At the r²SCAN+rVV10 level, the reaction Si-OH + HF → Si-F + H2O of one molecule with one Si-OH bond in amorphous SiO2 with one OH group to six Si (modelled as Si36O75H6) (at one 1.62 Å bond picked for a low transition state, with the attacked Si bonded to 4 O, and the leaving O to 1 H and 1 Si at an angle of 118° to the bond, at the transition state) (remark: the glass is a bond-switching model; the highest of 2 saddles) shows an atoms-in-molecules (AIM) charge on the Si undergoing attack of 3.25 e, an atoms-in-molecules (AIM) net charge of the leaving oxygen of -1.46 e, a Bader charge q of the F from the incoming molecule of -0.82 e and a net Bader charge on the transferring H of 0.71 e.